DFT results

- GaP (F-43m), Cu on Ga's site at the P core of the 30° Shockley partial, Burgers vector 1/6⟨112⟩, line along ⟨110⟩, glide plane (111), core structure: glide set, with its core atoms paired along the line, one defect per 15.4 Å of line: r2SCAN meta-GGA (remark: this method missed its lab check in Si; includes the potential of a charged line, which depends on the cell) binding energy to the dislocation in charge state -2 (positive = attractive) 0.70 eV, binding energy to the dislocation in charge state -1 (positive = attractive) 0.88 eV
- AlN (P6₃mc), Al vacancy at the perfect screw dislocation in the basal plane, Burgers vector 1/3⟨11-20⟩, line along ⟨11-20⟩, core structure: shuffle set, in the middle of a six-membered ring, one defect per 12.4 Å of line: HSE06 on r²SCAN geometries (remark: the same calculation in r2SCAN missed its lab check in Si; the core shifts or is rebuilt, so it depends on the defects' spacing) dislocation binding energy for a Fermi level 0.27 eV above the valence band maximum, positive if attractive 5.20 eV, dislocation binding energy for a Fermi level 5.28 eV above the valence band maximum, positive if attractive 2.22 eV
- Si (Fd3̄m), Fe_i at the Frank partial (vacancy type), Burgers vector 1/3⟨111⟩, line along ⟨110⟩, fault plane (111), core structure: 5/7 ring, with every atom fourfold, one defect per 15.4 Å of line: HSE06 on r²SCAN geometries (remark: the same calculation in r2SCAN missed its lab check) binding energy to the dislocation in charge state +1 (positive = attractive) 0.43 eV, binding energy to the dislocation in charge state 0 (positive = attractive) 0.60 eV
- GaSb (F4̄3m), O interstitial at the Ga-core 30° Shockley partial dislocation, Burgers vector 1/6⟨112⟩, line along ⟨110⟩, glide plane (111), core structure: glide set, with its core atoms paired along the line, one defect per 17.3 Å of line: r2SCAN meta-GGA (remark: this method missed its lab check in Si) binding energy to the dislocation in charge state 0 (positive = attractive) 1.06 eV
- InP (F4̄3m), Bi substituting for P at the In core of a 90° Shockley partial, Burgers vector 1/6⟨112⟩, line along ⟨110⟩, glide plane (111), core structure: glide set, with the double-period reconstruction, one defect per 16.7 Å of line: r2SCAN meta-GGA (remark: this method missed its lab check in Si; the core shifts or is rebuilt, so it depends on the defects' spacing) binding energy to the dislocation in charge state 0 (positive = attractive) 0.70 eV
- W (Im3̄m), Os_W at a ⟨100⟩-type edge dislocation, slip vector ⟨100⟩ on (011), line sense along ⟨011⟩, one defect per 8.9 Å of dislocation length: RPBE on PBEsol geometries (remark: the same calculation in r2SCAN missed its lab check) binding energy to the dislocation (positive = attractive) 1.48 eV
- GaAs (F4̄3m), interstitial Ni at the Ga core of the vacancy-type Frank partial dislocation, partial with b = 1/3⟨111⟩ bounding a (111) stacking fault, ξ ∥ ⟨110⟩, lowest-energy core of those found, 1 defect per 16.0 Å of line length: r2SCAN meta-GGA (remark: this method missed its lab check in Si; includes the potential of a charged line, which depends on the cell) defect–dislocation interaction energy at EF = Eg/2 above the VBM, attraction counted as positive, charge +1 at the core and 0 in bulk 0.80 eV, binding energy to the dislocation in charge state +1 (positive = attractive) 1.11 eV
- Ti (P63/mmc), W on Ti's site at the prismatic ⟨a⟩ edge dislocation, Burgers vector 1/3⟨11-20⟩, line along [0001], glide plane (1-100), one defect per 9.2 Å of line: RPBE on PBEsol geometries (remark: the same calculation in r2SCAN missed its lab check in other metals) binding energy to the dislocation (positive = attractive) 0.68 eV
- GaN (P6₃mc), Ga-site Li at an a+c mixed threading dislocation (TMD), b = 1/3⟨11-23⟩, line direction [0001], slip plane (11̄00), lowest-energy core found, one defect every 10.4 Å along the line: r2SCAN meta-GGA (remark: this method missed its lab check in Si; may not be converged with the cell's size; the clean core glided as it trapped holes) dislocation binding energy for a Fermi level 0.5 eV above the valence band maximum, positive if attractive 3.63 eV, dislocation binding energy for a Fermi level 1.99 eV above the valence band maximum, positive if attractive 1.85 eV
- SiC (F4̄3m), C-site F impurity at the Lomer edge dislocation with Si core, Burgers vector 1/2⟨110⟩, line along ⟨110⟩, glide plane (001), core structure: 5/7 ring, one defect per 12.3 Å of line: HSE06 on r²SCAN geometries (remark: the same calculation in r2SCAN missed its lab check in Si; the crystal between the cell's cores is strongly sheared) defect–dislocation interaction energy at EF = Eg/2 above the VBM, attraction counted as positive, charge +1 at the core and +2 in bulk 3.15 eV, binding energy to the dislocation in charge state +3 (positive = attractive) 2.77 eV, binding energy to the dislocation in charge state +1 (positive = attractive) 3.28 eV
- AlAs (F-43m), As on Al's site at the As core of the 30° Shockley partial, Burgers vector 1/6⟨112⟩, line along ⟨110⟩, glide plane (111), core structure: glide set, with its core atoms paired along the line, one defect per 16.1 Å of line: dielectric-dependent r²SCAN hybrid on r²SCAN geometries (remark: the same calculation in r2SCAN missed its lab check in Si) defect–dislocation interaction energy at EF = Eg/2 above the VBM, attraction counted as positive, charge 0 at the core and +1 in bulk 0.79 eV
- ZnO (P6₃mc), O-site N at an a+c mixed threading dislocation (TMD), b = 1/3⟨11-23⟩, line direction [0001], slip plane (11̄00), lowest-energy core found, one defect every 10.4 Å along the line: dielectric-dependent r²SCAN hybrid on r²SCAN geometries (remark: the same calculation in r2SCAN missed its lab check in Si; the core shifts or is rebuilt, so it depends on the defects' spacing; may not be converged with the cell's size) defect–dislocation interaction energy at EF = Eg/2 above the VBM, attraction counted as positive, charge +2 at the core and 0 in bulk 0.82 eV
- C (Fd-3m), Si on C's site at the 90° Shockley partial, Burgers vector 1/6⟨112⟩, line along ⟨110⟩, glide plane (111), core structure: glide set, with the double-period reconstruction, one defect per 10.1 Å of line: r2SCAN meta-GGA (remark: this method missed its lab check in Si) binding energy to the dislocation in charge state 0 (positive = attractive) 2.62 eV
- Zr (P6₃/mmc), Ag_Zr at the prismatic ⟨a⟩ edge dislocation, 1/3⟨11-20⟩(11̄00) slip system, line direction ξ = [0001], 1 defect per 10.2 Å of line length: r²SCAN on PBEsol geometries (remark: this method missed its lab check in other metals) binding energy to the dislocation (positive = attractive) 0.63 eV
- CdTe (F4̄3m), Ag_i at the Te-core interstitial-type Frank partial, partial with b = 1/3⟨111⟩ bounding a (111) stacking fault, ξ ∥ ⟨110⟩, lowest-energy core of those found, 1 defect per 18.5 Å of line length: HSE06 on r²SCAN geometries (remark: the same calculation in r2SCAN missed its lab check in Si; the clean core has a lower form, which was corrected for; includes the potential of a charged line, which depends on the cell) dislocation binding energy for a Fermi level 0.33 eV above the valence band maximum, positive if attractive 0.76 eV, dislocation binding energy for a Fermi level 1.44 eV above the valence band maximum, positive if attractive 1.65 eV
- Ta (Im3̄m), substitutional Ru on the Ta site at the 1/2⟨111⟩ 71° mixed dislocation, b = 1/2⟨111⟩, line direction ⟨111⟩, slip plane (110), defect spacing of 8.5 Å along the line: DFT (PBEsol) (remark: the same calculation in r2SCAN missed its lab check) binding energy to the dislocation (positive = attractive) 0.29 eV